Task: estimate the HSE06 result for a vanadium atom occupying a La lattice site in A-type La$_2$O$_3$ (charge +1, spin 1/2, about Cs symmetry, nucleus: V with 4 O at 1.77 to 1.86 Å, part of the defect and with the most spin) (remark: not checked against measurements).
Answer: ⁵¹V quadrupolar coupling constant 7.65 MHz and asymmetry parameter η 0.36

Task: estimate the harmonic transition-state theory on r2SCAN+rVV10//rev-vdW-DF2 result for loss of N(CH$_3$)$_2$ from cyclopentadienyl Al(N(CH$_3$)$_2$)2(Cp)* to give Al(N(CH$_3$)$_2$)(Cp)* and N(CH$_3$)$_2$* on the Al termination of NiAl(100) (remark: the same calculation in rev-vdW-DF2 missed its lab check on barriers).
Answer: base-10 logarithm of the reactive sticking coefficient at 300 °C 0.0